Formula; Case; Functional; Remark; Energy of the transition state less that on the clean surface, both relative to the gas [eV]
reaction TiCpCl3* → Ti(cyclo[CCHCHCHCH])Cl3* + H* on Si-terminated C54-TiSi2(111) precovered with 17.6 Ti per nm²; lateral cell area: 1.36 nm²; r2SCAN+rVV10//rev-vdW-DF2; "the same calculation in rev-vdW-DF2 missed its lab check on clean surfaces' barriers; only an estimate, as no saddle converged; it binds differently on the clean surface; further bonds break past the saddle"; -4.61
the reaction CH3OH* → CH2OH* + H* on Ru(10-15) precovered with 1.2 chd per nm²; 1.69 nm² cell, chd: 1,3-cyclohexadiene; rev-vdW-DF2; "this method missed its lab check on clean surfaces' barriers; the clean surface's cell may differ in width"; 0.29
dissociation of adsorbed H₂O into OH* and H* on Rh(211) bearing 1.7 hexafluoroacetylacetonate per nm²; 1.78 nm² cell, hfac: hexafluoroacetylacetonate; RPBE//rev-vdW-DF2; "the layer has a lower arrangement that the search missed; counts from the reactant's rearranged layer; the search may have missed a lower arrangement of the layer; the clean surface's cell may differ in width"; -0.04
decomposition of SiH₃Cl* to SiH₂Cl* + H* over silicon-terminated Mo₃Si(110) with preadsorbed fluorine (17.7 atoms/nm²); lateral cell area: 1.35 nm²; rev-vdW-DF2; "this method missed its lab check on clean surfaces' barriers; the surface itself rearranges; the layer rearranges into a higher form than its reference, and a lower one may exist; it binds differently on the clean surface"; 4.19
decomposition of SiH₃CH₃* to SiH₂CH₃* + H* over silicon-terminated TaSi₂(101̄2) with preadsorbed fluorine (15.7 atoms/nm²); lateral cell area: 1.53 nm²; rev-vdW-DF2; "this method missed its lab check on clean surfaces' barriers; the layer has a lower arrangement that the search missed; the surface itself rearranges; counts from the reactant's rearranged layer; the search may have missed a lower arrangement of the layer; may include a further rebuilding of the surface; it binds differently on the clean surface"; 0.96
surface reaction MoCl₅_ads → MoCl₄_ads + Cl_ads on Mo(321) with 7.2 × 10¹⁴ cm⁻² of preadsorbed CO; lateral cell area: 1.11 nm²; RPBE//rev-vdW-DF2; "the layer rearranges into a higher form than its reference, and a lower one may exist; the clean surface's value is doubtful"; 3.10
Cl loss from adsorbed SiH₂Cl₂ to give SiH₂Cl* and Cl* on the Ni/Si termination of NiSi(111) after preadsorption of 8.6 CO/nm²; lateral cell area: 1.16 nm²; rev-vdW-DF2; "this method missed its lab check on clean surfaces' barriers; the barrier may be too high, as the path starts above the reactants' lowest state; the layer rearranges into a higher form than its reference, and a lower one may exist; the clean surface's value is doubtful; it binds differently on the clean surface"; 2.66
the reaction SiH4* → SiH3* + H* on Si-terminated tetragonal MoSi2(112) precovered with 3.6 (Cp) per nm²; 1.65 nm² cell; optB88-vdW//rev-vdW-DF2; "the same calculation in rev-vdW-DF2 missed its lab check on clean surfaces' barriers; the barrier may be too high, as the path starts above the reactants' lowest state; the layer rearranges into a higher form than its reference, and a lower one may exist; the search may have missed a lower arrangement of the layer; the clean surface's cell may differ in width; it binds differently on the clean surface"; 0.55
the reaction Ir(C2H4)2(Cp)* → Ir(C2H4)(Cp)* + C2H4* on Ir(111) precovered with 7.4 O per nm²; 1.61 nm² cell; RPBE//rev-vdW-DF2; "the barrier may be far too high, as the path may not begin at the reactant's lowest pose; DFT didn't follow the whole path; the clean surface's value is doubtful"; 0.08
decomposition of CH₃* to CH₂* + H* over aluminum-terminated Al₃Ti(110) with preadsorbed carbon (12.1 atoms/nm²); lateral cell area: 1.4 nm²; r2SCAN+rVV10//rev-vdW-DF2; "the same calculation in rev-vdW-DF2 missed its lab check on clean surfaces' barriers; the layer has a lower arrangement that the search missed; the surface itself rearranges; counts from the reactant's rearranged layer; the search may have missed a lower arrangement of the layer; may include a further rebuilding of the surface"; -0.60
the reaction Ru(chd)(CO)3* → Ru(CO)3* + chd* on Al-terminated RuAl(100) precovered with 22.3 Ru per nm²; 1.61 nm² cell, chd: 1,3-cyclohexadiene; RPBE//rev-vdW-DF2; "the barrier may be too high, as the path starts above the reactants' lowest state; the program warned about an electronic state; the search may have missed a lower arrangement of the layer; the clean surface's value is doubtful; it binds differently on the clean surface"; -3.20
the reaction SiH2Cl2* → SiH2Cl* + Cl* on Si-terminated CoSi2(111) precovered with 1.3 iPr-amd per nm²; 1.49 nm² cell, iPr-amd: N,N'-diisopropylacetamidinate; RPBE//rev-vdW-DF2; "the clean surface was searched harder than the layer; the clean surface's cell may differ in width"; 0.99
the reaction SiH3Cl* → SiH2Cl* + H* on Si-terminated tetragonal WSi2(112) precovered with 4.8 CH3 per nm²; 1.24 nm² cell; optB88-vdW//rev-vdW-DF2; "the same calculation in rev-vdW-DF2 missed its lab check on clean surfaces' barriers; the surface itself rearranges; the layer rearranges into a higher form than its reference, and a lower one may exist; the clean surface's value is doubtful; it binds differently on the clean surface"; 1.05
reaction Ni(CH2CHCH2)(Cp)* → Ni(CH2CHCH)(Cp)* + H* on Ni-terminated δ-Ni2Si(100) (axes b < a < c) precovered with 22.9 Ni per nm²; lateral cell area: 1.05 nm²; r2SCAN+rVV10//rev-vdW-DF2; "the same calculation in rev-vdW-DF2 missed its lab check on clean surfaces' barriers; the barrier may be too high, as the path starts above the reactants' lowest state; may include the slab's own magnetism; the program warned about an electronic state; it binds differently on the clean surface"; -0.52
NbF₄–F bond-breaking step NbF₅* → NbF₄* + F* on Si-terminated NbSi₂(101̄2) with 6.5 CH₃ nm⁻² preadsorbed; lateral cell area: 1.53 nm²; RPBE//rev-vdW-DF2; "the surface itself rearranges; the layer rearranges into a higher form than its reference, and a lower one may exist; may include a further rebuilding of the surface; only an estimate, as no saddle converged; it binds differently on the clean surface"; 1.82
reaction Sc(MeCp)3* → Sc(cyclo[C(CH2)CHCHCHCH])(MeCp)2* + H* on Al/Sc-terminated Al3Sc(111) precovered with 10.3 Sc per nm²; lateral cell area: 2.03 nm²; rev-vdW-DF2; "this method missed its lab check on clean surfaces' barriers; the surface itself rearranges; only an estimate, as no saddle converged; a reactant or product has no intact minimum; it binds differently on the clean surface"; -3.25